Calculated properties

FePt5Zn4 (space group P4/mmm), (110) surface, 6.0 Å film by r²SCAN+rVV10 → net moment 0.38 μB/atom
Co<sub>3</sub>Si (space group Pmmn), (100) surface, 4.0 Å film by HSEsol (remark: doubtful: it includes the strain energy of another functional's geometry) → surface energy 1.58 J/m2